First-principles data

HSE06 predicts that a defect pair of a substitutional As impurity at the N site and a substitutional As impurity at the N site (As_{N}–As_{N}) in wurtzite GaN (charge +1, spin 1/2, about Cs symmetry, nucleus: As with 4 Ga at 2.28 to 2.34 Å, part of the defect and with the most spin, mean of 2 alike) has a quadrupole coupling constant e²qQ/h of ⁷⁵As of 145 MHz, an asymmetry of the EFG tensor of 0.27, a Voronoi atomic spin population ρ of 0.270 electrons, a site-projected net spin of s character (PAW sphere) of 0.009 electrons, a local p-channel spin population (PAW-sphere projection) of 0.166 electrons and a N_d↑ − N_d↓ in the atom's PAW sphere of 0.004 electrons.